First-principles data

Calculations on a substitutional Te impurity in germanium with DD-RSH-CAM yield a nearest-neighbour distance d_NN of Te (neighbour: Ge), charge +1 of 2.68 Å, a distance of the Te atom from the lattice site, charge +1 of 0.04 Å, a nearest-neighbour distance d_NN of Te (neighbour: Ge), charge 0 of 2.68 Å and a distance of the Te atom from the lattice site, charge 0 of 0.45 Å.
Calculations on the aqueous half-reaction [MoO(OH)(H2O)4]²⁺ + H⁺ + e⁻ ⇌ [MoO(H2O)5]²⁺ with PBE0-D3(BJ)/SMD//B3LYP-D4 with 12 explicit outer waters (remark: the method's mean absolute error on like measurements is 0.19 V; a structure keeps a stray imaginary mode) yield a standard reduction potential vs. SHE of -0.13 V.
Calculations on anatase TiO2 co-doped with 2 Al on Ti and 2 F on O sites per 8 formula units (lowest-energy configuration found, zero stress, space group P2221, axes of the ideal anatase cell with a ≤ b) with PBEsol (remark: the same calculation in PBEsol on the r2SCAN+rVV10 structure missed its lab check) yield an optical dielectric constant along the a axis of 5.70, an optical dielectric constant along the b axis of 5.70 and a clamped-ion dielectric constant in the c direction of 4.74.
With r2SCAN+rVV10, we obtain for the reaction Si-O + H2O → Si-OH + H-O of one molecule with one Si-O bond in non-crystalline La2Si2O7 (at one 1.64 Å bond picked as typical, with the attacked Si bonded to 4 O, and the leaving O to 1 Si and 2 La at angles of 95° and 118° to the bond, at the transition state) (remark: a learned potential made the glass; other bonds change too; the highest of 3 saddles; a higher saddle may lie on the way) a Si···O separation of the attacked centre and the leaving atom of 2.32 Å, a Si–O distance (attacked atom to the molecule's O) of 1.75 Å, an O(molecule)–H(transferred) distance of 2.72 Å and an O(leaving)–H(transferred) distance of 0.97 Å.
Calculations on the reaction NH2NH* → NH2N* + H* on Mo/N-terminated β-Mo2N(001) with harmonic transition-state theory on optB88-vdW//rev-vdW-DF2 (remark: the same calculation in rev-vdW-DF2 missed its lab check on barriers) yield a base-10 logarithm of the forward reaction rate constant in s⁻¹ at 200 °C of 1.1, a base-10 logarithm of the forward reaction rate constant in s⁻¹ at 300 °C of 3.2, a base-10 logarithm of the forward reaction rate constant in s⁻¹ at 400 °C of 4.7 and a log10 of the site-normalized backward rate constant in s⁻¹ at unit coverages, 300 °C of 0.9.
Calculations on an O atom (bonded to 3 In; 2.22 Å from the defect) at an O vacancy (charge +2; the missing O was bonded to 4 In; nearest metals In at 2.2 Å, In at 2.4 Å, In at 2.4 Å, In at 2.4 Å and Zn at 3.6 Å) in In-Ga-Zn oxide (amorphous, 5:1:3 metal atomic ratio) with LAK on r2SCAN geometries (remark: such values missed their lab check; a learned potential made the glass) yield an oxygen-17 quadrupolar coupling C_Q of 5.38 MHz.
With harmonic transition-state theory on rev-vdW-DF2, we obtain for the reaction Co(CH3NC(CH2)NCH3)* → Co* + CH3NC(CH2)NCH3* on Si-terminated CoSi2(111) (remark: this method missed its lab check on barriers; no saddle was found on the path) a base-10 logarithm of the forward reaction rate constant in s⁻¹ at 200 °C of 11.6, a base-10 logarithm of the forward reaction rate constant in s⁻¹ at 300 °C of 11.9, a base-10 logarithm of the forward reaction rate constant in s⁻¹ at 400 °C of 12.2 and a log10 of the site-normalized backward rate constant in s⁻¹ at unit coverages, 300 °C of 9.3.
With r2SCAN, we obtain for Mo/Si-terminated A15 Mo3Si(100) roughened by a half-monolayer strip of its own atoms between two straight steps (steps about 14.7 Å apart, 143 Å² surface cell) (remark: not checked against measurements) a fraction of reflected electrons with conserved in-plane wavevector of 0.31 and an interband share of electron reflection of 0.59.
Calculations on an In atom (bonded to 5 O; 2.80 Å from the defect) at an O vacancy (charge +2; the missing O was bonded to 2 In and 1 Ga; nearest metals In at 2.1 Å, Ga at 2.4 Å, In at 2.8 Å, In at 3.1 Å and In at 3.5 Å) in amorphous indium gallium oxide with an atomic In:Ga ratio of 3:1 with r2SCAN (remark: such values missed their lab check, which had only other elements; a learned potential made the glass; includes a lasting rearrangement of the glass) yield a QCC C_Q for In-115 of -339 MHz and an electric field gradient asymmetry parameter of 0.43.
With ωB97X-D3(BJ), we obtain for the gas-phase TS for protolytic formation of MoO2ClF from MoO2F2 and HCl with release of HF (singlet-state reaction) an imaginary-mode wavenumber (magnitude) of 547 cm⁻¹ and a net Hirshfeld charge on the first reactant moiety of -0.04 e.
With ωB97M(2)//PBE0-D3(BJ), we obtain for the gas-phase reaction TiH(OMe)3 → Ti(OMe)3 + H (remark: not checked against measurements) a BDE_298 of 251.8 kJ mol⁻¹.
With detailed balance with unit sticking on r2SCAN+rVV10//rev-vdW-DF2, we obtain for AlCpCl2 adsorbed on Al/Sc-terminated Al3Sc(111) (remark: the same calculation in rev-vdW-DF2 missed its lab check on binding energies; some starts fell apart, so it may be short-lived) a log10 k_des(200 °C) in s⁻¹ of -2.4, a log10 k_des(300 °C) in s⁻¹ of 0.9 and a log10 k_des(400 °C) in s⁻¹ of 3.2.
With CCSD(T)//ωB97X-D3(BJ), we obtain for gaseous Ga(SiH3) (name: (silyl)gallium) (remark: not checked against measurements) a first vertical ionization energy of 7.76 eV, an AIE of 7.45 eV, an EA_v of 0.54 eV, an adiabatic electron affinity of 0.62 eV and a first VDE of the corresponding monoanion of 0.66 eV.
Calculations on a regular O atom near the interface of amorphous Al2O3 on cubic bixbyite (Ia3̄) In2O3(001) (3.0 Å into the amorphous Al2O3 from interface 1, total charge +1, reaction: O-H → H on another O, sought towards the channel's middle) with r2SCAN + harmonic transition-state theory (remark: one path at one site in one model; only H's modes are counted, with one too many at the saddle; no tunnelling; not checked against measurements) yield a k_H/k_D for the forward reaction at 125 °C of 2.1, a k_H/k_D for the forward reaction at 400 °C of 1.5, a k_r,H/k_r,D at 125 °C of 2.0 and a k_r,H/k_r,D at 400 °C of 1.4.
Calculations on a vacuum-separated ZrO2 (001) slab containing 3 cation planes and constructed from the non-centrosymmetric orthorhombic structure (space group Pca2_1) (c as the polar axis, 1×2 slab, 1 O²⁻ removed from the negative side and placed on the positive side in each 53 Å² cell) with r2SCAN on r2SCAN+rVV10 geometries (remark: not checked against measurements; it may have no barrier to the lower form; rough, as the bare film leaves this phase; only metastable) yield an energy change relative to the bare film per pair of surface charges added (negative = favorable) of 3.126 eV.
With PBEsol ΔSCF on r2SCAN+rVV10 geometries, we obtain for a C atom (bonded to H and 2 C; one of 6 alike) of gaseous benzene (C6H6) (single molecule in vacuum) a C 1s XPS binding energy on the vacuum scale with single-line experimental calibration of 290.41 eV and a ΔE_B(C 1s) relative to C bound to 4 H in CH4(g) of -0.43 eV.
With HSE06 on r2SCAN geometries, we obtain for a Zn atom (neighbours O at 1.87, 1.91 and 1.93 Å; nearest metal Ga at 3.16 Å; 2.49 Å from the defect) at interstitial H (charge 0; as H on metal; nearest metals Zn at 1.7 Å, In at 2.2 Å, Zn at 2.5 Å, Ga at 2.8 Å and In at 3.1 Å) in amorphous InGaZnO4 of low density (5.24 g/cm³) (remark: a learned potential made the glass; the structure isn't a minimum in HSE06; the isotropic part lacks core polarization; this form is never the stable one in HSE06) an a_iso(⁶⁷Zn) of -8.5 MHz, a principal value of A(⁶⁷Zn) with the smallest magnitude of -7.9 MHz, a ⁶⁷Zn hyperfine tensor eigenvalue of second-largest magnitude of -8.6 MHz and a largest-magnitude ⁶⁷Zn A-tensor principal component of -8.9 MHz.
With r2SCAN+rVV10, we obtain for the reaction Si-N + H2O → Si-OH + H-N of one molecule with one Si-N bond in hydrogenated amorphous silicon carbonitride (a-SiCN:H, 21 at.% H, Si46N32C26H28 cell) (at the TS geometry, for one 1.79 Å bond chosen as representative, with 4 N around the Si under attack and 3 Si around the leaving N, at 115° and 124° to the bond) (remark: the glass is a bond-switching model) an imaginary frequency ν‡ with the rest of the glass network frozen of 390 cm⁻¹, a Si···N separation of the attacked centre and the leaving atom of 2.08 Å, a Si–O distance (attacked atom to the molecule's O) of 1.90 Å, an O(molecule)–H(transferred) distance of 1.21 Å and a N(leaving)–H(transferred) distance of 1.22 Å.
With r2SCAN+rVV10, we obtain for a surface Ru atom (bonded to H and 9 Ru; level with the adsorbate-free surface's top heavy atom; one of 2 alike) beside the adsorbed product of the step OMe* → H2C=O* + H* (earlier: OMe is adsorbed alone) on clean Ru(0001) surface (surface coverage 0.99 nm⁻²) (remark: the product may have lower forms) a bond length d(Ru-H) of 1.92 Å, a length of the shortest ruthenium–ruthenium bond of 2.57 Å and a longest Ru-Ru bond distance of 2.74 Å.
Calculations on breakdown of CH3NC already adsorbed on molybdenum (321) into CH3N* and adsorbed C with RPBE//rev-vdW-DF2 yield a forward activation barrier from the adsorbed reactant of 0.84 eV.
Calculations on adsorbed CH3C(CH2)CH3 on W(110) with optB88-vdW//rev-vdW-DF2 (remark: the same calculation in rev-vdW-DF2 missed its lab check on binding energies) yield a harmonic free energy of adsorption at 10 Pa and 200 °C of -0.31 eV, a harmonic free energy of adsorption at 10 Pa and 300 °C of -0.03 eV and a harmonic free energy of adsorption at 10 Pa and 400 °C of 0.24 eV.
Calculations on a Pb-for-Al substitution in aluminum nitride (charge state +1, free-carrier scattering neglected, defect concentration 1 × 10²⁰ cm⁻³, directionally averaged) with PBEsol (partly with r2SCAN force constants) + T-matrix and Boltzmann transport (remark: the same calculation in r2SCAN missed its lab check on dopants that give free carriers; from a small supercell, whose images affect the defect strongly) yield a lattice thermal conductivity at 300 K with defect scattering from the mass difference only of 110 W/(m K).
Calculations on an O atom (bonded to 2 In and 2 Ga; 2.57 Å from the defect) at an O vacancy (charge 0; the missing O was bonded to 3 In and 1 Ga; nearest metals In at 1.3 Å, Ga at 2.0 Å, In at 2.4 Å, In at 2.5 Å and Zn at 3.1 Å) in In-Ga-Zn oxide (amorphous, 1:2:1 metal atomic ratio) with r2SCAN (remark: not checked against measurements; a learned potential made the glass; with the core hole its sign may differ) yield an initial-state O 1s core-level shift (CLS) from the mean O binding energy in the defect-free film of 1.05 eV and a defect-induced initial-state shift in the O 1s binding energy of the same atom of 0.37 eV.
With ωB97X-D3(BJ), we obtain for gaseous Cu(OtBu)⁻ (doublet, anion of: (tert-butoxo)copper) a Cu-O internuclear distance of 1.895 Å.